First-principles data

Y4RhPt6Ge6 (space group Im-3m)
functional: r2SCAN
net spin moment: 0.00 μ_B/atom

CuMnOSe (space group Pc)
functional: r²SCAN+rVV10
remark: the magnetic order is undecided
site magnetic moment (max.): 3.99 Bohr magnetons
net magnetization: 0.27 T
modulus of the electron spin polarization P(EF): 48 %
energy of the lowest non-ferromagnetic order relative to the ferromagnetic state: -59 meV per magnetic atom

Mg5VO6 (space group C2/m)
functional: HSE06
computed E_gap: 3.24 eV

Ti5Mn4Al (space group P4/mmm)
functional: PBEsol
K0: 168 GPa

SrO2 (space group P1)
functional: r2SCAN
formation enthalpy: -1.86 eV/atom
experiment: SrO2 (I4/mmm): formation enthalpy = -633.4 kJ/mol (298 K)

La2YGaO6 (space group P21/c)
functional: r2SCAN
atomic volume: 13.6 Å3/atom

V2Au3P3 (space group P21/m)
functional: r²SCAN+rVV10
volumetric mass density: 10.75 g/cc
energy above the lowest-energy combination of other phases: 97 meV atom⁻¹
cohesive energy: 4.39 eV/atom
total DOS at the Fermi energy: 0.32 per eV per atom

ZrSi2N4 (space group P21/c)
functional: r2SCAN
formation enthalpy: -1.36 eV/atom

Cu2HfRuS5 (space group C2)
functional: r²SCAN+rVV10
formation enthalpy: -0.80 eV/atom

Li5BiO (space group P21/c)
functional: r2SCAN
net spin moment: 0.00 μ_B/atom

GeW2O7 (space group P-1)
functional: r2SCAN
net spin moment: 0.00 μ_B/atom

TeSO (space group P1)
functional: r²SCAN+rVV10
atomic volume: 22.1 Å3/atom

defect chalcopyrite HgGa2S4 (space group I-4)
functional: r2SCAN
net spin moment: 0.00 μ_B/atom

FeNi4Al6 (space group Immm)
functional: r2SCAN
site magnetic moment (max.): 1.36 Bohr magnetons
net magnetization: 0.00 T
modulus of the electron spin polarization P(EF): 0.00 %
energy of the lowest non-ferromagnetic order relative to the ferromagnetic state: -68 meV per magnetic atom

La2CoTiAsN3 (space group P4/nmm)
functional: r2SCAN
formation enthalpy: -1.48 eV/atom

LaAuS (space group Cmce)
functional: r²SCAN+rVV10
net spin moment: 0.00 μ_B/atom